DFT results

With DD-PBE0 on HSE06 geometries, we obtain for W on Hf's site next to a vacancy of O in monoclinic HfO2 (P21/c) (charge -1, spin 3/2, on the O site with 3 Hf at a mean 2.08 Å, about C1 symmetry, nucleus: Hf with 7 O at 2.05 to 2.25 Å, 3.31 Å from the atom with the most spin) a net spin on the atom (in its Voronoi cell) of 0.015 electrons.
Calculations on S at the Si position (SSi) in 4H-silicon carbide (4H polytype, charge -1, spin 1/2, on the quasi-cubic site of Si, about Cs symmetry, nucleus: Si with 4 C at 1.88 to 1.89 Å, 1.88 Å from the atom with the most spin, mean of 2 alike) with r2SCAN on HSE06 geometries yield a net spin on the atom (in its Voronoi cell) of 0.015 electrons.
Calculations on substitutional Ge next to substitutional Te (GeSi–TeSi) in diamond cubic silicon (Fd3̄m, No. 227) (charge +1, spin 1/2, about C3v symmetry, nucleus: Si with 3 Si at 2.33 to 2.34 Å and 1 Te at 2.64 Å, 4.39 Å from the atom with the most spin, mean of 3 alike) with HSE (remark: probably depends on the cell's size; sensitive to the k-mesh) yield a net spin on the atom (in its Voronoi cell) of 0.082 electrons, a net s spin on the atom (in its PAW sphere) of 0.002 electrons, a net p spin on the atom (in its PAW sphere) of 0.027 electrons and a net d spin on the atom (in its PAW sphere) of 0.001 electrons.
With r2SCAN on HSE06 geometries, we obtain for Sr at the Zr position next to a missing O atom (SrZr–VO) in monoclinic zirconia (charge -1, spin 1/2, on the O site with 3 Zr at a mean 2.09 Å, about C1 symmetry, nucleus: Zr with 6 O at 2.07 to 2.18 Å, with the most spin) a net spin on the atom (in its Voronoi cell) of 0.292 electrons.